{"compound": "Fe3Pd8", "space_group": "C2/m", "method": "EAM (force field)", "Hill-averaged shear modulus GH [GPa]": 55.68, "modulus of elasticity (Hill average) [GPa]": 152.7, "Hill-averaged Poisson ratio": 0.371, "longitudinal wave velocity of the polycrystalline aggregate [km s⁻¹]": 4.964, "polycrystalline transverse sound velocity [km s⁻¹]": 2.246, "θD from the mean sound velocity [K]": 313.3}
{"compound": "AuZn2", "space_group": "Immm", "method": "PET-OMat-S (machine-learned potential)", "remark": "doubtful", "Hill-averaged shear modulus GH [GPa]": 17.99, "modulus of elasticity (Hill average) [GPa]": 50.64, "Hill-averaged Poisson ratio": 0.407, "longitudinal wave velocity of the polycrystalline aggregate [km s⁻¹]": 3.176, "polycrystalline transverse sound velocity [km s⁻¹]": 1.256, "θD from the mean sound velocity [K]": 168.5}
{"compound": "CuHg2GaTe4", "space_group": "I-42m", "method": "PET-OMat-S (machine-learned potential)", "Hill-averaged shear modulus GH [GPa]": 16.82, "modulus of elasticity (Hill average) [GPa]": 44.12, "elastic stiffness constant C11 [GPa]": 52.69, "elastic stiffness constant C12 [GPa]": 30.87, "elastic stiffness constant C13 [GPa]": 33.15, "elastic stiffness constant C33 [GPa]": 51.68}
{"compound": "Bi4Te2S", "space_group": "R-3m", "method": "PET-OMat-S+D3(BJ) (machine-learned potential)", "Hill-averaged shear modulus GH [GPa]": 17.88, "modulus of elasticity (Hill average) [GPa]": 48.07, "elastic stiffness constant C11 [GPa]": 79.83, "elastic stiffness constant C12 [GPa]": 39.94, "elastic stiffness constant C13 [GPa]": 42.58, "elastic stiffness constant C33 [GPa]": 58.28}
{"compound": "Sr4HgPb2", "space_group": "R-3m", "method": "GGA-PBEsol", "Hill-averaged shear modulus GH [GPa]": 19.12, "modulus of elasticity (Hill average) [GPa]": 46.81, "elastic stiffness constant C11 [GPa]": 54.66, "elastic stiffness constant C12 [GPa]": 15.96, "elastic stiffness constant C13 [GPa]": 15.14, "elastic stiffness constant C33 [GPa]": 52.92}
{"compound": "RbFeCl3", "space_group": "Pm-3m", "method": "MACE-MPA-0 (machine-learned potential)", "Hill-averaged shear modulus GH [GPa]": 18.23, "modulus of elasticity (Hill average) [GPa]": 47.68, "Hill-averaged Poisson ratio": 0.308, "longitudinal wave velocity of the polycrystalline aggregate [km s⁻¹]": 4.477, "polycrystalline transverse sound velocity [km s⁻¹]": 2.358, "θD from the mean sound velocity [K]": 268.1}
{"compound": "MgPb3Sn2Se6", "space_group": "P3m1", "method": "PET-OMat-S (machine-learned potential)", "Hill-averaged shear modulus GH [GPa]": 22.66, "modulus of elasticity (Hill average) [GPa]": 58.62, "elastic stiffness constant C11 [GPa]": 70.78, "elastic stiffness constant C12 [GPa]": 29.25, "elastic stiffness constant C13 [GPa]": 38.59, "elastic stiffness constant C33 [GPa]": 72.59}
{"compound": "Nb5Co", "space_group": "Cmmm", "method": "PET-OMat-S (machine-learned potential)", "Hill-averaged shear modulus GH [GPa]": 39.79, "modulus of elasticity (Hill average) [GPa]": 111.1, "Hill-averaged Poisson ratio": 0.396, "longitudinal wave velocity of the polycrystalline aggregate [km s⁻¹]": 5.217, "polycrystalline transverse sound velocity [km s⁻¹]": 2.163, "θD from the mean sound velocity [K]": 283.2}
{"compound": "LiBGeS4", "space_group": "I-4", "method": "PET-MAD-S 1.6 (machine-learned potential)", "Hill-averaged shear modulus GH [GPa]": 26.54, "modulus of elasticity (Hill average) [GPa]": 66.44, "elastic stiffness constant C11 [GPa]": 76.45, "elastic stiffness constant C12 [GPa]": 17.03, "elastic stiffness constant C13 [GPa]": 37.32, "elastic stiffness constant C33 [GPa]": 66.72}
{"compound": "CuPdAu2In", "space_group": "P3m1", "method": "PET-OMat-S (machine-learned potential)", "Hill-averaged shear modulus GH [GPa]": 22.97, "modulus of elasticity (Hill average) [GPa]": 64.36, "elastic stiffness constant C11 [GPa]": 138.3, "elastic stiffness constant C12 [GPa]": 97.44, "elastic stiffness constant C13 [GPa]": 80.38, "elastic stiffness constant C33 [GPa]": 183.4}
{"compound": "TiB12", "space_group": "Fm-3m", "system": "using the HfB12 cell parameters", "method": "PET-OMat-S (machine-learned potential)", "Hill-averaged shear modulus GH [GPa]": 181.4, "modulus of elasticity (Hill average) [GPa]": 420.1, "elastic stiffness constant C11 [GPa]": 356.9, "elastic stiffness constant C12 [GPa]": 128.7, "elastic stiffness constant C44 [GPa]": 247.5, "Hill-averaged Poisson ratio": 0.158}
{"compound": "Mg2ZrSnO6", "space_group": "R3", "method": "MACE-MPA-0 (machine-learned potential)", "Hill-averaged shear modulus GH [GPa]": 84.02, "modulus of elasticity (Hill average) [GPa]": 213.8, "elastic stiffness constant C11 [GPa]": 277.0, "elastic stiffness constant C12 [GPa]": 109.8, "elastic stiffness constant C13 [GPa]": 97.12, "elastic stiffness constant C33 [GPa]": 249.3}
{"compound": "Cs3SO4F", "space_group": "P-43m", "method": "r²SCAN", "Hill-averaged shear modulus GH [GPa]": 11.95, "modulus of elasticity (Hill average) [GPa]": 31.29, "elastic stiffness constant C11 [GPa]": 43.88, "elastic stiffness constant C12 [GPa]": 18.97, "elastic stiffness constant C44 [GPa]": 11.63}
{"compound": "CeNiSi", "space_group": "P63/mmc", "method": "GGA-PBEsol", "Hill-averaged shear modulus GH [GPa]": 40.13, "modulus of elasticity (Hill average) [GPa]": 107.7, "elastic stiffness constant C11 [GPa]": 190.8, "elastic stiffness constant C12 [GPa]": 110.2, "elastic stiffness constant C13 [GPa]": 86.29, "elastic stiffness constant C33 [GPa]": 118.8}
{"compound": "HfMgTi2Sb2", "space_group": "I4mm", "system": "using the HfMgTi2Bi2 cell parameters", "method": "GGA-PBEsol", "Hill-averaged shear modulus GH [GPa]": 30.27, "modulus of elasticity (Hill average) [GPa]": 79.00, "elastic stiffness constant C11 [GPa]": 98.83, "elastic stiffness constant C12 [GPa]": 48.11, "elastic stiffness constant C13 [GPa]": 44.78, "elastic stiffness constant C33 [GPa]": 139.8}
{"compound": "Cs2Li2ZrSe4", "space_group": "C222", "method": "SevenNet-0+D3(BJ) (machine-learned potential)", "Hill-averaged shear modulus GH [GPa]": 10.58, "modulus of elasticity (Hill average) [GPa]": 27.03, "Hill-averaged Poisson ratio": 0.277, "longitudinal wave velocity of the polycrystalline aggregate [km s⁻¹]": 2.871, "polycrystalline transverse sound velocity [km s⁻¹]": 1.594, "θD from the mean sound velocity [K]": 169.3}
{"compound": "LuWN3", "space_group": "C2/m", "method": "MACE-MPA-0 (machine-learned potential)", "remark": "doubtful: it relaxed to a cell whose proportions differ from the given one's by over 8%", "Hill-averaged shear modulus GH [GPa]": 57.30, "modulus of elasticity (Hill average) [GPa]": 151.4, "Hill-averaged Poisson ratio": 0.321, "longitudinal wave velocity of the polycrystalline aggregate [km s⁻¹]": 4.816, "polycrystalline transverse sound velocity [km s⁻¹]": 2.471, "θD from the mean sound velocity [K]": 340.4}
{"compound": "Ba2LaBiO6", "space_group": "C2/m", "method": "GGA-PBEsol", "Hill-averaged shear modulus GH [GPa]": 43.48, "modulus of elasticity (Hill average) [GPa]": 115.8, "Hill-averaged Poisson ratio": 0.331, "longitudinal wave velocity of the polycrystalline aggregate [km s⁻¹]": 4.916, "polycrystalline transverse sound velocity [km s⁻¹]": 2.471}
{"compound": "Mo4GeC2P", "space_group": "P-6m2", "method": "PET-OMat-S (machine-learned potential)", "Hill-averaged shear modulus GH [GPa]": 91.20, "modulus of elasticity (Hill average) [GPa]": 238.8, "elastic stiffness constant C11 [GPa]": 288.6, "elastic stiffness constant C12 [GPa]": 132.9, "elastic stiffness constant C13 [GPa]": 175.9, "elastic stiffness constant C33 [GPa]": 359.7}
{"compound": "V6O", "space_group": "P-31m", "method": "PET-OMat-S (machine-learned potential)", "Hill-averaged shear modulus GH [GPa]": 39.53, "modulus of elasticity (Hill average) [GPa]": 102.1, "elastic stiffness constant C11 [GPa]": 151.3, "elastic stiffness constant C12 [GPa]": 57.90, "elastic stiffness constant C13 [GPa]": 42.16, "elastic stiffness constant C33 [GPa]": 147.5}
{"compound": "Cr2VWN4", "space_group": "P3m1", "method": "PET-OMat-S (machine-learned potential)", "Hill-averaged shear modulus GH [GPa]": 55.96, "modulus of elasticity (Hill average) [GPa]": 155.8, "elastic stiffness constant C11 [GPa]": 345.8, "elastic stiffness constant C12 [GPa]": 244.6, "elastic stiffness constant C13 [GPa]": 183.3, "elastic stiffness constant C33 [GPa]": 286.7}
{"compound": "MgLa2TaO6", "space_group": "R-3", "method": "PET-OMat-S (machine-learned potential)", "Hill-averaged shear modulus GH [GPa]": 70.94, "modulus of elasticity (Hill average) [GPa]": 183.8, "elastic stiffness constant C11 [GPa]": 273.4, "elastic stiffness constant C12 [GPa]": 124.2, "elastic stiffness constant C13 [GPa]": 85.30, "elastic stiffness constant C33 [GPa]": 227.9}
{"compound": "Cs4BiPO5", "space_group": "Cm", "method": "GGA-PBEsol", "Hill-averaged shear modulus GH [GPa]": 8.99, "modulus of elasticity (Hill average) [GPa]": 23.33, "50th-percentile optical transition energy [eV]": 6.689, "Hill-averaged Poisson ratio": 0.298, "longitudinal wave velocity of the polycrystalline aggregate [km s⁻¹]": 2.478}
{"compound": "Ta5Pd2", "space_group": "I4/mmm", "method": "EAM (force field)", "Hill-averaged shear modulus GH [GPa]": 56.46, "modulus of elasticity (Hill average) [GPa]": 153.2, "elastic stiffness constant C11 [GPa]": 224.1, "elastic stiffness constant C12 [GPa]": 158.2, "elastic stiffness constant C13 [GPa]": 156.5, "elastic stiffness constant C33 [GPa]": 213.8}